Calculated properties

Within PBEsol, a (110)-oriented film of Sc5GeS4 (around 12 Å thick, {210} surface in the parent cubic setting, substitutional Y on the outermost Sc sites) is found to have a work function of 2.4 eV.

The (10-10) facet of Pd3Sc2Mg (P-3m1) (t_film = 4.0 Å) was studied in r2SCAN, where its work function equals 3.5 eV.

The (100) facet of NbZrHf2N4 (I-4m2) (t_film = 9.0 Å) was studied in HSEsol (remark: doubtful), where its work function equals 2.4 eV.

Within HSE06, the (010) facet of Sn2Ni2Sr2N (C2/m) (t_film = 8.3 Å) is found to have a work function of 3.8 eV.

Within HSE12s, the (110) facet of Heusler GaNi2Sc (t_film = 10.5 Å) is found to have a work function of 3.8 eV.

The (010) surface of Y6Bi5Te (C2/m) (19.8 Å film) was studied in HISS, where its work function equals 3.6 eV.

The (100) facet of PdHf2Si2 (C2/m) (t_film = 13.4 Å) was studied in r2SCAN, where its work function equals 4.1 eV.

The (100) surface of BaMn2Bi2 (I4/mmm) (6.8 Å film) was studied in r2SCAN (remark: not the ground state; doubtful), where its work function equals 3.2 eV.